DFT results

VRh (space group P4/mmm), Mn substitutional on vanadium, site fraction 1/16 by SOGGA (remark: doubtful: it includes the strain energy of another functional's geometry) -> ΔE_sub 0.34 eV
Sr2Pt5Ag5 (space group Pmmm), Ni substituting for Pt (next to 5 Ag and 3 Pt), 1 in 10 by PBEsol -> ΔE_sub 0.74 eV
Mg3ZrIr4 (space group P4/mmm), Pt substituting for Ir, 1 in 16 by PET-OMat-S (machine-learned potential) -> ΔE_sub -0.90 eV
Ag2SnSSe2 (space group Cm), Cd substitutional on Ag, site fraction 1/12 by HSE06 (remark: doubtful: it includes the strain energy of another functional's geometry) -> ΔE_sub 0.02 eV
L12 TiCo3 (space group Pm-3m), Ta substitutional on Ti, site fraction 1/8 by vdW-DF-cx (remark: doubtful: it includes the strain energy of another functional's geometry) -> ΔE_sub 0.11 eV
Y4C5 (space group Pbam), Ge substitutional on C (site 3 of 3), site fraction 1/20 by HSE06 -> ΔE_sub 1.91 eV
ScInN2 (space group Pmma), As substitutional on N (next to 5 In and 1 Sc), site fraction 1/16 by HSE06 -> ΔE_sub 3.15 eV
MgBi2O6 (space group P42/mnm), S substitutional on O (site 1 of 2), site fraction 1/24 by PBEsol -> ΔE_sub 2.74 eV